First-principles data

Task: estimate the r²SCAN ΔSCF on r²SCAN+rVV10 geometries result for an N atom (in a molecule with no bond to the surface; bonded to H, C and Si) of intact adsorbed SiH2(NHtBu)2 on non-crystalline SiO2 carrying 4.1 OH per nm² of surface (adsorbed at an areal density of 0.69/nm²) (remark: its lab check passed, but had no case like this; one small patch, and a learned potential made the glass; the surface is metastable, as it has a lower form).
Answer: core-level N 1s binding energy (from the vacuum level of the adsorbate-free surface, calibrated to one measured line) 403.41 eV

Q: What does r²SCAN ΔSCF on r²SCAN+rVV10 geometries give for an N atom (in C7H13N2Zr; bonded to 2 H and Zr; donating an H bond to N) of the adsorbed product of the step N-Zr(C5H5)(NMe2)2* + NH3 → N-Zr(C5H5)(NH2)(NMe2)* + HNMe2 (earlier: ZrCp(NMe2)3 binds at N-H and loses NMe2 as HNMe2) on β-Si3N4(0001) surface with 6.0 NH2 and 6.0 NH groups per nm² (adsorbed at an areal density of 0.67/nm²) (remark: its lab check passed, but had no case like this; the product may have lower forms)?
A: The core-level N 1s binding energy (from the vacuum level of the adsorbate-free surface, calibrated to one measured line) is 401.30 eV, the core-level N 1s binding-energy shift (relative to the substrate's own line) is 0.88 eV, the initial-state part of the N 1s shift (relative to the substrate's own line) is 0.49 eV and the final-state (screening) part of the N 1s shift (relative to the substrate's own line) is 0.39 eV.